DFT results

monoclinic AgRhCu3 in P2/m by PBEsol -> mean distance from Rh to its 12 nearest neighbours 2.694 Å, mean distance from Ag to its 12 nearest neighbours 2.702 Å
orthorhombic Ta2Mn2IrRh3 in Fmmm by PBEsol -> mean distance from Rh to its 12 nearest neighbours 2.703 Å
Fe6IrRh2Au3 in C2/m by r²SCAN -> mean distance from Rh to its 12 nearest neighbours 2.735 Å, mean distance from Ir to its 12 nearest neighbours 2.690 Å